First-principles data

Ru (elemental ruthenium), (0001) facet, 17.0 Å thick layer | WC | workfunction: 5.30 eV; vs measured: work function 5.52 eV (single crystal, (0001) face, photoemission)
Ge2NCl (Pmn21), sheet, layer number N = 1 | HSE06@PBE | calculated Eg^dir: 1.713 eV
TiRuIrAl (P4mm), neutral Ru antisite on the Ir site (Ru_{Ir}), supercell of 32 atoms | r2SCAN | calculated HOMO-LUMO gap: 0.000 eV
HInO2 (Pmn21), (100) surface, 6.6 Å film | PBEsol | EA: 4.96 eV